Simulation summary

At the r2SCAN level, Ti2Mg6ScC (space group P-3m1) shows a volume of 19.7 Å³/atom.
At the r2SCAN level, TaRbTeO6 (space group Imma) shows a volume of 15.1 Å³/atom.
According to r2SCAN, Cr2Mn6Cu3Al8Si10 (space group I4/mmm) has a volume of 12.0 Å³/atom.
According to r2SCAN, VW6O12 (space group P1) has a volume of 12.6 Å³/atom.
At the r2SCAN level, CdZr (space group P4/mmm) shows a volume of 21.6 Å³/atom.
According to r2SCAN, Tl2BiSb (space group Fm-3m) has a volume of 29.9 Å³/atom.
According to HSE06, WTi5O13 (space group P21/c) has a volume of 10.6 Å³/atom.
At the r²SCAN+rVV10 level, PbSn2GeTe4 (space group Cm) shows a volume of 31.5 Å³/atom.